Calculated properties

| crystal | space group | system | functional | typical spacing from one sulfur atom to the closest other sulfur atom [angstrom] | typical separation of S from its nearest N neighbour [angstrom] | typical separation of S from its nearest Zr neighbour [angstrom] | typical spacing from one nitrogen atom to the closest other nitrogen atom [angstrom] | typical separation of N from its nearest Zr neighbour [angstrom] | typical spacing from one zirconium atom to the closest other zirconium atom [angstrom] |
|---|---|---|---|---|---|---|---|---|---|
| ZrN | Fm-3m | randomly placed S atoms on N sites, 12.0 per 100 lattice sites, or 24% of the N sites | PBEsol | 3.17 | 3.27 | 2.46 | 3.23 | 2.22 | 3.07 |